| formula | case | theory | remark | initial-state O 1s core-level shift (CLS) from the mean O binding energy in the defect-free film [eV] | initial-state O 1s core-level shift (CLS) from the same atom's binding energy in the pristine structure [eV] |
|---|---|---|---|---|---|
| amorphous mixed oxide of indium, gallium and zinc in the atomic proportions 2:3:1 | O atom (bonded to 1 In and 2 Ga; 3.82 Å from the defect) at an O vacancy holding one H (charge +1; as H on metal; the missing O was bonded to 3 In; nearest metals In at 2.0 Å, In at 2.1 Å, In at 2.4 Å, Ga at 3.1 Å and Zn at 3.3 Å) | r2SCAN meta-GGA | not checked against measurements; a learned potential made the glass; without the cell's charged background, about 0.2 eV higher per unit of positive charge; with the core hole its sign may differ | 0.25 | 0.00 |